First-principles data

Zr3TiSe8 [#65], -1.5% axial strain in the [010] direction
functional: SOGGA
cell volume per atom: 24.4 A^3/atom